DFT results

crystal	space group	case	functional	result
Nb$_8$SnCa$_7$F$_{48}$	#8	-	r2SCANh	E$_{form}$ -3.58 eV per atom
Hf$_4$YN$_6$	#63	-	r²SCAN	mass per unit volume 10.79 g/cc; E$_{compound}$ − E$_{competing}$ phases -57 meV atom⁻¹; cohesive energy (E$_{coh}$) 7.27 eV per atom; D(E$_F$) 0.10 per eV per atom
Cr$_7$Rb$_3$O$_{12}$	#12	-	r²SCAN	V/N 12.0 Å³/atom
In$_3$Bi$_2$O$_5$F$_5$	#2	-	r²SCAN	bulk elastic modulus 106 GPa
PtNi$_2$Si$_6$ (33$\bar{1}$) surface	#15	no spin	r²SCAN	E$_{vac}$ − E$_F$ 4.71 eV
AgInGeSe2S2	C2	(100) surface	r²SCAN	specific surface energy 0.39 J/m²
Au$_3$DySm$_2$Sb$_4$	#122	-	r²SCAN	E$_{form}$ -0.97 eV per atom
Ta$_{26}$C$_{27}$	#166	-	r²SCAN	rigidity modulus 225 GPa; elastic modulus 549 GPa
Zr$_8$Hf$_7$PbO$_{32}$ (110) surface	#121	-	r²SCAN	specific surface energy 1.56 J/m²
B$_2$SeS	#10	-	HSE06	V/N 17.9 Å³/atom
KBeAs	P63/mmc	(11-24) surface	r2SCAN+rVV10	ionization potential 3.69 eV
Mg$_{32}$TeSe$_{25}$S$_6$	#187	-	GGA-PBEsol	mass per unit volume 4.00 g/cc; E$_{compound}$ − E$_{competing}$ phases 24 meV atom⁻¹